Calculated properties

| formula | system | theory | remark | atoms-in-molecules (AIM) charge on Pt in the ground state [e] | Bader charge on Pt in the core-hole state, including the charge of the hole [e] | highest minus lowest initial-state Pt 4f7/2 core-level shift (CLS) among like atoms [eV] |
|---|---|---|---|---|---|---|
| bare Pt(111) surface | surface Pt atom (bonded to 9 Pt, and to As of the adsorbate; 0.1 Å above the adsorbate-free surface's top heavy atom; one of 2 alike) beside reacted AsH3 (split into As (on Pt) and 3 × H (on Pt)), θ = 0.94 nm⁻² | r²SCAN on r²SCAN+rVV10 geometries | other products may be lower | -0.15 | -0.08 | 0.08 |